Relaxed structures from a DFT study of Zn on Hf's site near the interface of amorphous HfO2 on amorphous In3GaZn2O8

They can include metastable forms and reference structures, such as a clean host or a free molecule. Learned potentials proposed many of the starting structures, and made any amorphous part.

A periodic cell (Ga20Hf79In60O320Zn41, charge -2), relaxed in HSE06:
520
Lattice="11 11 0 -11 11 0 0 0 26.6804" pbc="T T T"
O -5.909 14.285 0.072
O 5.202 14.415 0.075
In 1.717 9.226 0.238
O 4.356 5.875 0.309
In -9.292 9.582 0.334
O -8.425 11.775 0.256
O 4.251 16.946 0.348
O 5.04 11.014 0.541
Ga 0.807 4.062 0.712
O -0.64 5.253 0.737
O 3.494 8.329 0.724
O -7.603 8.461 0.74
Zn -6.645 12.599 0.698
Ga 0.84 15.108 0.733
O -5.579 10.971 0.78
O -0.463 16.456 0.925
O 0.478 7.663 1.037
In -1.356 12.848 0.983
In -1.479 1.986 1.098
Zn 4.976 12.826 1.135
O 0.388 18.933 1.094
O -3.991 5.435 1.41
Zn 6.911 7.424 1.433
O -3.998 16.297 1.445
Zn -4.081 7.535 1.481
O -3.492 9.613 1.523
O 7.46 9.694 1.463
O -2.075 7.363 1.596
O -2.143 18.372 1.571
In -1.41 9.461 1.787
In -1.346 20.407 1.807
O 1.927 5.089 1.911
O 0.687 10.157 1.876
O 0.602 13.617 1.904
O 0.501 2.736 2.009
In 4.821 9.54 1.989
In 1.85 11.931 1.954
Zn -5.303 14.902 1.988
Zn 5.759 15.13 2.034
O 1.92 16.102 1.964
In 3.686 6.558 2.103
In -6.283 9.596 2.136
Zn -3.995 11.484 2.082
In 3.624 17.601 2.143
O 0.689 21.296 2.092
In -2.141 5.301 2.307
Zn 7.202 11.401 2.33
In -9.196 12.075 2.331
Ga 0.688 17.522 2.34
Ga 0.782 6.473 2.401
O 6.432 13.268 2.444
In -2.141 16.289 2.366
O 9.233 11.44 2.494
O -1.78 11.456 2.499
O 3.506 13.139 2.469
O -7.493 13.276 2.496
O -1.939 3.259 2.819
O -5.66 7.68 2.808
O 5.393 7.669 2.756
O -4.738 13.222 2.773
O -1.841 14.236 2.784
O 3.079 10.42 2.952
O -7.91 10.495 3.133
Zn 3.02 14.861 3.243
Zn 3.028 3.934 3.324
O 4.651 5.052 3.325
O 2.136 7.37 3.286
O 4.626 16.036 3.349
O 2.07 18.37 3.279
O -0.464 5.891 3.603
O 5.741 10.717 3.575
O -0.516 17.015 3.633
In 1.51 9.252 3.715
O -5.21 10.683 3.659
Zn -6.426 12.213 3.779
In 1.553 20.252 3.803
O -0.737 9.095 3.891
Zn 4.176 11.857 3.871
O -0.766 20.137 3.945
In -0.037 3.553 4.006
Zn -3.279 13.42 3.976
Zn 7.615 13.469 3.958
In -0.003 14.377 3.988
O 0.641 1.408 4.315
O -3.044 5.659 4.256
O 0.665 12.282 4.29
O -3.076 16.651 4.281
In -1.079 11.143 4.509
In 9.942 11.176 4.522
In -5.223 6.541 4.62
In 5.793 6.503 4.597
In -1.766 7.391 4.653
In -1.778 18.413 4.676
O 1.85 4.03 4.824
O 1.856 14.976 4.756
O -3.725 8.069 4.923
O 7.249 8.088 4.866
O 7.989 11.685 4.94
O -2.972 11.689 5.019
In 6.619 9.923 5.33
In -4.347 9.924 5.359
O -7.47 12.386 5.429
O 3.463 12.326 5.541
O -1.187 3.743 5.686
O 3.84 6.898 5.676
O -3.904 14.101 5.744
O 7.08 14.091 5.71
O -1.162 14.7 5.658
O 3.853 17.857 5.73
O 1.846 9.28 5.756
Ga -2.907 4.665 5.859
Ga -2.893 15.653 5.866
O 1.862 20.119 5.857
In -9.421 12.309 6.215
In 2.603 16.224 6.224
In 2.615 5.292 6.277
O -4.69 5.476 6.32
O 4.732 9.709 6.343
In 1.514 12.136 6.251
O -6.248 9.677 6.408
O -4.699 16.513 6.354
O -1.071 7.887 6.537
Ga 3.356 8.456 6.518
O -0.344 11.027 6.53
O 10.731 11.074 6.513
Ga -7.591 8.403 6.614
O -1.14 18.946 6.569
Ga -6.739 11.418 6.81
Ga 4.241 11.395 6.94
Zn -5.48 14.599 6.893
Zn 5.5 14.566 6.861
Zn 0.313 9.169 6.975
In -3.371 12.424 6.983
In 7.633 12.411 6.952
Zn 0.285 20.184 6.972
O 7.457 10.348 7.201
O -3.555 10.354 7.249
O 5.573 12.547 7.407
O -5.439 12.56 7.401
O 3.836 4.251 7.529
O -2.234 5.324 7.492
O 1.016 5.532 7.52
O 3.825 15.201 7.497
O -2.193 16.307 7.469
O 1.021 16.51 7.48
In -0.439 4.007 7.694
In -0.433 14.965 7.68
O -8.261 11.363 7.828
O 0.865 2.314 7.925
Ga -1.847 7.063 7.943
O 2.713 11.277 7.926
O 0.85 13.251 7.924
Ga -1.884 18.046 7.94
O -1.909 2.29 8.071
Zn -4.537 6.001 8.134
O -1.916 13.304 8.104
Zn -4.649 17.069 8.162
O 2.821 8.104 8.256
O -8.008 8.079 8.439
In -0.693 11.571 8.577
In 10.352 11.577 8.556
O -3.456 7.562 8.738
O 7.518 7.562 8.749
O 6.353 15.022 8.798
O -4.656 15.096 8.829
O 0.46 9.749 8.872
O 0.543 20.744 8.875
Zn 1.471 6.736 9.01
Zn 1.395 17.659 9.001
In -3.982 9.656 9.111
In 7.054 9.678 9.094
O -0.6 7.02 9.306
O -0.623 18.014 9.278
In -8.333 9.947 9.434
Zn -5.594 12.323 9.397
Zn 5.44 12.302 9.423
Zn 2.124 12.92 9.37
Zn -8.878 13.045 9.382
In 2.612 9.779 9.532
In 4.336 15.409 9.536
In 4.329 4.485 9.567
O -6.044 10.402 9.603
O 5.017 10.376 9.572
In -2.969 3.315 9.747
O -5.676 6.356 9.736
O 9.09 10.025 9.711
O 7.311 12.188 9.727
O -3.728 12.256 9.748
O -0.98 4.231 9.801
O 5.273 6.433 9.84
O -1.976 10.042 9.766
In -2.973 14.364 9.768
O -0.957 15.236 9.802
O 3.994 13.415 9.898
O -7.004 13.481 9.906
O 2.691 16.608 10.202
O 2.667 5.662 10.265
Ga -0.517 8.799 10.273
Ga -0.464 19.777 10.264
O -0.549 1.204 10.506
O -0.574 12.201 10.529
In -7.254 7.34 10.621
O 1.317 8.038 10.728
O -8.682 11.51 10.721
O 1.282 18.863 10.733
Ga -1.229 5.902 10.784
O 2.299 11.433 10.75
Ga -1.194 16.902 10.793
In -4.037 7.025 11.013
In 7.016 7.064 10.992
In 3.78 7.185 11.149
O -4.441 9.034 11.126
O 1.643 2.996 11.183
O -3.015 5.25 11.165
O 6.668 9.087 11.16
In 8.569 11.547 11.247
O 1.654 13.964 11.177
O -2.986 16.273 11.177
O -1.877 7.652 11.328
In -2.476 11.596 11.264
O -1.828 18.663 11.333
O -7.51 9.13 11.52
O 3.58 9.149 11.54
Ga 5.172 10.126 11.535
In -0.391 3.03 11.596
Ga -5.895 10.117 11.571
In -0.375 14.029 11.615
O -2.487 2.681 11.759
O -2.476 13.712 11.784
Zn -10.218 11.38 11.856
Zn 0.743 11.364 11.855
In -7.427 12.94 11.937
In 3.551 12.906 11.936
O 4.042 4.076 12.131
In 2.028 4.798 12.122
O -0.226 9.671 12.095
O 4.037 15.04 12.102
In 2.051 15.801 12.079
O -0.144 20.669 12.055
O -0.143 5.237 12.166
O -5.593 11.88 12.228
O 5.427 11.876 12.223
O -0.113 16.222 12.164
O -5.745 6.773 12.449
O 5.41 6.756 12.549
In 1.296 8.316 12.803
In 1.364 19.285 12.772
Zn -2.964 4.188 12.899
Zn -2.903 15.238 12.93
O -2.982 10.665 13.005
O 8.11 10.695 13.035
O -0.183 1.513 13.145
In -1.916 8.778 13.087
In -1.843 19.789 13.096
O 2.59 6.597 13.174
O -0.186 12.483 13.17
Ga 4.955 16.124 13.225
Ga 4.995 5.102 13.28
O 2.27 17.448 13.418
O -8.403 12.004 13.542
O -5.83 9.845 13.631
O 2.617 11.981 13.566
O 5.219 9.851 13.676
O -4.578 15.111 13.793
O 6.375 15.128 13.771
O 1.205 3.924 13.939
O -0.334 7.485 13.865
Zn -5.207 8.013 13.918
O 1.232 14.876 13.935
O -0.304 18.53 13.899
O -3.334 7.692 14.043
Zn 5.889 8.045 13.996
O -3.257 18.733 14.088
Hf -4.647 11.398 14.206
Hf 6.363 11.417 14.215
Zn -7.64 10.373 14.338
Zn 3.384 10.353 14.344
O -1.817 4.579 14.411
Hf -0.051 5.57 14.375
O -1.718 15.621 14.408
Hf 0.093 16.619 14.378
O -8.748 8.767 14.649
O 2.236 8.759 14.65
Hf 1.177 2.023 14.692
Zn -1.2 11.713 14.739
Zn 9.775 11.732 14.686
Hf 1.196 13.014 14.687
O 4.332 5.306 15.01
O 4.327 16.309 14.98
O -5.768 12.934 15.076
O 5.213 12.927 15.081
Hf 3.127 6.988 15.349
O 0.494 10.918 15.401
O -10.516 10.959 15.373
O -2.93 11.428 15.388
O 8.068 11.453 15.391
Hf 3.104 17.969 15.367
Zn -2.744 6.717 15.549
O -6.118 7.962 15.646
Zn -2.653 17.726 15.559
O -0.567 2.444 15.664
O 4.882 7.983 15.669
O -0.548 13.412 15.683
Hf 5.811 14.907 15.749
O 1.47 5.905 15.81
Hf -5.139 14.898 15.769
O 1.531 16.818 15.936
O -5.173 10.742 16.137
O -1.015 5.952 16.244
O 5.86 10.779 16.191
O -8.534 13.42 16.202
O 2.472 13.367 16.233
O 3.126 10.719 16.295
O -7.905 10.757 16.277
O -0.942 16.97 16.257
Hf -1.762 3.87 16.448
O -4.039 5.435 16.384
O -3.473 13.813 16.362
O 7.476 13.807 16.374
Hf -1.699 14.889 16.416
O -4.014 16.458 16.364
Hf -9.635 9.745 16.667
Hf 1.383 9.729 16.697
Hf -6.65 12.228 16.827
Hf 4.345 12.227 16.851
O 7.638 7.947 17.043
O -3.35 7.929 17.055
O 2.471 7.819 17.25
Hf -5.194 8.923 17.17
Hf 5.808 8.934 17.199
Hf -3.197 11.931 17.319
Hf 7.781 11.929 17.32
O -6.304 14.388 17.323
O 4.678 14.39 17.328
O 2.468 18.846 17.253
O -0.209 8.287 17.392
O -0.205 19.31 17.372
O 0.126 4.129 17.597
Hf 0.634 6.414 17.644
O 0.131 15.091 17.616
O -1.524 10.683 17.674
O 9.463 10.709 17.66
Hf 0.658 17.442 17.691
Hf 2.006 3.329 17.898
Hf 2.01 14.317 17.91
O -2.367 4.665 18.229
O -2.358 15.65 18.202
O -1.767 2.097 18.254
O -5.044 12.273 18.286
O 5.951 12.283 18.345
O -1.755 13.065 18.267
Hf -3.904 17.017 18.335
Hf -1.964 19.826 18.321
Hf -3.915 6.028 18.351
O -5.693 7.376 18.396
O 5.314 7.394 18.428
Hf -1.965 8.812 18.353
O -6.503 9.88 18.484
O 4.494 9.892 18.53
O -3.788 10.022 18.494
O 7.214 10.028 18.51
O -9.725 10.687 18.453
O 1.299 10.67 18.486
O -7.651 12.899 18.636
O 2.18 5.193 18.702
O 3.372 12.901 18.686
O 2.195 16.162 18.736
O 0.893 2.146 19.103
O 0.91 13.126 19.134
Hf -0.516 0.581 19.235
Hf -0.508 11.561 19.24
O -5.017 15.808 19.301
O 5.96 15.832 19.317
Hf -7.362 8.132 19.389
Hf 3.643 8.142 19.429
Hf -5.752 13.985 19.442
Hf -0.954 14.669 19.442
Hf -0.94 3.69 19.451
O -0.31 5.904 19.51
O -2.658 7.197 19.518
Hf 5.25 14.016 19.472
O -0.312 16.86 19.51
O -2.634 18.194 19.472
O 1.5 18.691 19.708
O 1.533 7.74 19.772
O -0.967 9.494 19.998
Hf -5.125 10.662 20.017
Hf 5.883 10.7 20.016
O -0.985 20.504 19.967
Hf -8.498 11.686 20.068
Hf 2.507 11.694 20.104
O -4.155 13.463 20.496
Hf 1.536 5.792 20.642
O -6.468 12.078 20.624
O 6.826 13.513 20.554
Hf 1.535 16.76 20.65
O -1.14 1.958 20.714
O -2.271 4.516 20.747
O 3.643 6.548 20.675
O -8.282 9.708 20.681
O 4.528 12.045 20.733
O -1.159 12.932 20.71
O -2.284 15.509 20.73
O 3.619 17.565 20.681
O -5.935 8.982 20.844
O 2.734 9.733 20.763
O 5.079 9.021 20.906
O 0.503 4.015 21.022
O -10.348 11.181 20.985
O 0.649 11.192 21.014
O 0.487 14.976 21.037
Hf -1.697 17.346 21.131
Hf 0.72 20.069 21.14
Hf -1.699 6.352 21.17
Hf 0.714 9.089 21.21
O -6.681 14.687 21.166
O 4.3 14.695 21.18
O -3.669 10.613 21.336
O 7.324 10.667 21.348
O -8.686 12.922 21.696
O 2.319 12.919 21.746
O 0.113 6.988 21.889
O 0.112 17.955 21.866
Hf -3.52 14.495 22.002
Hf 0.343 2.155 22.118
Hf -3.495 3.544 22.055
O -2.933 7.622 22.134
Hf 0.324 13.137 22.092
O -2.975 18.621 22.06
Hf 4.383 5.452 22.262
Hf 4.372 16.497 22.274
O -4.606 5.236 22.388
O -4.593 16.224 22.379
O 2.257 5.638 22.548
O 2.252 16.592 22.536
Hf -7.105 9.121 22.583
Hf 3.916 9.145 22.604
Hf 8.206 9.538 22.617
Hf -2.793 9.557 22.678
Hf -6.821 13.091 22.657
Hf 4.182 13.158 22.681
O -0.779 20.375 22.698
O 1.979 8.561 22.824
O -0.768 9.414 22.809
O 1.941 19.543 22.767
O -6.678 10.999 22.866
O -2.187 5.316 23.13
O 4.271 11.032 23.13
O -2.147 16.39 23.078
O -6.132 7.384 23.246
O -4.788 13.367 23.248
O -2.066 2.618 23.29
O 4.822 7.387 23.277
O 6.232 13.384 23.309
O -2.086 13.637 23.255
O 0.503 0.722 23.721
O 0.617 11.684 23.741
O -6.94 15.019 23.69
O 4.064 15.034 23.69
O 0.476 3.276 23.823
Hf -3.819 6.654 23.8
Hf 1.345 6.877 23.829
O 0.441 14.238 23.821
Hf -3.748 17.617 23.761
Hf 1.321 17.853 23.819
O -3.77 8.719 24.249
O 7.272 8.678 24.22
O 8.652 10.896 24.211
O -2.362 10.97 24.207
O -7.793 12.704 24.483
Hf -1.275 15.188 24.525
Hf -1.196 4.16 24.56
O 3.238 12.798 24.579
Hf -0.459 21.136 24.598
Hf -0.507 10.274 24.711
Hf -3.465 12.691 24.689
Hf 7.622 12.699 24.678
O -7.337 9.22 24.775
O 3.734 9.215 24.843
O -0.11 5.941 24.87
Zn -6.764 11.061 24.928
O -0.061 16.84 24.91
O -5.312 5.821 25.02
O 5.759 5.81 24.988
O 2.821 6.342 25.044
O 6.173 11.249 24.995
O -4.857 11.264 24.993
O 2.83 17.32 24.995
O 0.491 19.353 25.131
O 0.586 8.531 25.228
Hf 1.354 1.75 25.326
Hf 4.15 11.113 25.276
Hf 1.196 12.915 25.273
O -2.917 3.509 25.539
O -2.676 6.364 25.491
O -2.995 14.538 25.455
O -2.6 17.314 25.474
Hf 3.851 4.409 25.643
Hf 4.517 7.433 25.583
Hf -6.58 7.54 25.622
Hf 3.877 15.473 25.65
Hf -3.82 9.938 26.144
Hf 7.349 9.899 26.069
O -0.367 2.813 26.192
O 2.117 3.592 26.189
Zn -4.069 4.898 26.242
O -1.72 9.177 26.205
O -10.616 11.053 26.152
O -0.126 11.597 26.21
O -0.412 14.151 26.214
O -1.694 20.159 26.18
O 2.176 14.564 26.251
Zn -4.057 15.906 26.269
Hf -0.927 18.14 26.324
Hf -1.01 7.136 26.351
O -4.959 8.287 26.546
O 6.082 8.321 26.532
O 2.396 11.299 26.528
O 8.107 11.94 26.591
O -3.008 12 26.649
